Computed values

Within PBEsol+DMFT, YCoF<sub>5</sub> (No. 15) is found to have a largest lasting moment of a d shell in the paramagnet of 2.925 μB and a largest instantaneous moment of a d shell of 2.938 μB.

A neutral Zn-on-Sn antisite defect in ZnSnSiO<sub>5</sub> (No. 38) (48-atom cell, from the pure elements) was studied in WC (remark: doubtful: it includes the strain energy of another functional's geometry), where its formation energy equals 2.04 eV.